First-principles data

According to scalar-relativistic r2SCAN, the Ge + Nb system (two neutral atoms in free space) (lowest electronic state found, the interaction energy over the bare nuclei's repulsion) (remark: not checked against measurements) has a Coulomb screening function at an internuclear distance of 2.2 Å of -0.000266.

According to scalar-relativistic r2SCAN, the Sb + Hg system (two neutral atoms in free space) (lowest electronic state found, the interaction energy over the bare nuclei's repulsion) (remark: not checked against measurements) has a Coulomb screening function at an internuclear distance of 0.9 Å of 0.00832, a Coulomb screening function at an internuclear distance of 1 Å of 0.00590, a Coulomb screening function at an internuclear distance of 1.1 Å of 0.00418, a Coulomb screening function at an internuclear distance of 1.2 Å of 0.00296, a Coulomb screening function at an internuclear distance of 1.3 Å of 0.00208 and a Coulomb screening function at an internuclear distance of 1.4 Å of 0.00146.

According to scalar-relativistic r2SCAN, the Fe + As system (two neutral atoms in free space) (lowest electronic state found, the interaction energy over the bare nuclei's repulsion) (remark: not checked against measurements) has a Coulomb screening function at an internuclear distance of 2 Å of -0.000328.

According to scalar-relativistic r2SCAN, the K + Sr system (two neutral atoms in free space) (lowest electronic state found, the interaction energy over the bare nuclei's repulsion) (remark: not checked against measurements) has a Coulomb screening function at an internuclear distance of 0.25 Å of 0.190, a Coulomb screening function at an internuclear distance of 0.3 Å of 0.149, a Coulomb screening function at an internuclear distance of 0.35 Å of 0.121, a Coulomb screening function at an internuclear distance of 0.4 Å of 0.0986, a Coulomb screening function at an internuclear distance of 0.45 Å of 0.0786 and a Coulomb screening function at an internuclear distance of 0.5 Å of 0.0637.

According to scalar-relativistic r2SCAN, an isolated pair of neutral Cu and W atoms (lowest electronic state found, the interaction energy over the bare nuclei's repulsion) (remark: not checked against measurements; lacks spin-orbit coupling, which matters here) has a Coulomb screening function at an internuclear distance of 1 Å of 0.00474, a Coulomb screening function at an internuclear distance of 1.1 Å of 0.00318, a Coulomb screening function at an internuclear distance of 1.2 Å of 0.00213, a Coulomb screening function at an internuclear distance of 1.3 Å of 0.00141, a Coulomb screening function at an internuclear distance of 1.4 Å of 0.000927 and a Coulomb screening function at an internuclear distance of 1.5 Å of 0.000594.

At the scalar-relativistic r2SCAN level, the H + Ta system (two neutral atoms in free space) (lowest electronic state found, the interaction energy over the bare nuclei's repulsion) (remark: not checked against measurements) shows a Coulomb screening function at an internuclear distance of 0.07 Å of 0.533, a Coulomb screening function at an internuclear distance of 0.1 Å of 0.434, a Coulomb screening function at an internuclear distance of 0.125 Å of 0.372, a Coulomb screening function at an internuclear distance of 0.15 Å of 0.321, a Coulomb screening function at an internuclear distance of 0.2 Å of 0.239 and a Coulomb screening function at an internuclear distance of 0.25 Å of 0.180.

At the scalar-relativistic r2SCAN level, the Si + Ni system (two neutral atoms in free space) (lowest electronic state found, the interaction energy over the bare nuclei's repulsion) (remark: not checked against measurements) shows a Coulomb screening function at an internuclear distance of 0.5 Å of 0.0680, a Coulomb screening function at an internuclear distance of 0.6 Å of 0.0470, a Coulomb screening function at an internuclear distance of 0.7 Å of 0.0324, a Coulomb screening function at an internuclear distance of 0.8 Å of 0.0213, a Coulomb screening function at an internuclear distance of 0.9 Å of 0.0138 and a Coulomb screening function at an internuclear distance of 1 Å of 0.00901.

According to scalar-relativistic r2SCAN, the Pd + Pb system (two neutral atoms in free space) (lowest electronic state found, the interaction energy over the bare nuclei's repulsion) (remark: not checked against measurements) has a Coulomb screening function at an internuclear distance of 0.9 Å of 0.00827, a Coulomb screening function at an internuclear distance of 1 Å of 0.00584 and a Coulomb screening function at an internuclear distance of 1.1 Å of 0.00416.

At the scalar-relativistic r2SCAN level, an isolated pair of neutral S and Ir atoms (lowest electronic state found, the interaction energy over the bare nuclei's repulsion) (remark: not checked against measurements; lacks spin-orbit coupling, which matters here) shows a Coulomb screening function at an internuclear distance of 1.6 Å of 8.1e-05, a Coulomb screening function at an internuclear distance of 1.8 Å of -0.000352 and a Coulomb screening function at an internuclear distance of 2 Å of -0.000542.

At the scalar-relativistic r2SCAN level, the Ga + Cs system (two neutral atoms in free space) (lowest electronic state found, the interaction energy over the bare nuclei's repulsion) (remark: not checked against measurements) shows a Coulomb screening function at an internuclear distance of 0.3 Å of 0.123, a Coulomb screening function at an internuclear distance of 0.35 Å of 0.0970, a Coulomb screening function at an internuclear distance of 0.4 Å of 0.0777, a Coulomb screening function at an internuclear distance of 0.45 Å of 0.0614, a Coulomb screening function at an internuclear distance of 0.5 Å of 0.0492 and a Coulomb screening function at an internuclear distance of 0.6 Å of 0.0331.

According to scalar-relativistic r2SCAN, the Rb + Re system (two neutral atoms in free space) (lowest electronic state found, the interaction energy over the bare nuclei's repulsion) (remark: not checked against measurements) has a Coulomb screening function at an internuclear distance of 0.8 Å of 0.0117, a Coulomb screening function at an internuclear distance of 0.9 Å of 0.00816 and a Coulomb screening function at an internuclear distance of 1 Å of 0.00572.

According to scalar-relativistic r2SCAN, an isolated pair of neutral Ag and Pb atoms (lowest electronic state found, the interaction energy over the bare nuclei's repulsion) (remark: not checked against measurements) has a Coulomb screening function at an internuclear distance of 0.4 Å of 0.0612, a Coulomb screening function at an internuclear distance of 0.45 Å of 0.0482, a Coulomb screening function at an internuclear distance of 0.5 Å of 0.0387, a Coulomb screening function at an internuclear distance of 0.6 Å of 0.0261, a Coulomb screening function at an internuclear distance of 0.7 Å of 0.0176 and a Coulomb screening function at an internuclear distance of 0.8 Å of 0.0120.

At the scalar-relativistic r2SCAN level, the H + Pd system (two neutral atoms in free space) (lowest electronic state found, the interaction energy over the bare nuclei's repulsion) (remark: not checked against measurements) shows a Coulomb screening function at an internuclear distance of 0.6 Å of 0.0503, a Coulomb screening function at an internuclear distance of 0.7 Å of 0.0316, a Coulomb screening function at an internuclear distance of 0.8 Å of 0.0192, a Coulomb screening function at an internuclear distance of 0.9 Å of 0.0107, a Coulomb screening function at an internuclear distance of 1 Å of 0.00477 and a Coulomb screening function at an internuclear distance of 1.1 Å of 0.000600.

According to scalar-relativistic r2SCAN, the Ag + Pt system (two neutral atoms in free space) (lowest electronic state found, the interaction energy over the bare nuclei's repulsion) (remark: not checked against measurements) has a Coulomb screening function at an internuclear distance of 0.9 Å of 0.00762 and a Coulomb screening function at an internuclear distance of 1 Å of 0.00527.

At the scalar-relativistic r2SCAN level, the Ru + Te system (two neutral atoms in free space) (lowest electronic state found, the interaction energy over the bare nuclei's repulsion) (remark: not checked against measurements) shows a Coulomb screening function at an internuclear distance of 0.35 Å of 0.0930, a Coulomb screening function at an internuclear distance of 0.4 Å of 0.0732, a Coulomb screening function at an internuclear distance of 0.45 Å of 0.0594, a Coulomb screening function at an internuclear distance of 0.5 Å of 0.0491, a Coulomb screening function at an internuclear distance of 0.6 Å of 0.0337 and a Coulomb screening function at an internuclear distance of 0.7 Å of 0.0226.

According to scalar-relativistic r2SCAN, the V + Ir system (two neutral atoms in free space) (lowest electronic state found, the interaction energy over the bare nuclei's repulsion) (remark: not checked against measurements; r2SCAN's free V atom has a configuration that isn't the lowest in CCSD(T); lacks spin-orbit coupling, which matters here) has a Coulomb screening function at an internuclear distance of 1.6 Å of -3.95e-06 and a Coulomb screening function at an internuclear distance of 1.8 Å of -0.000254.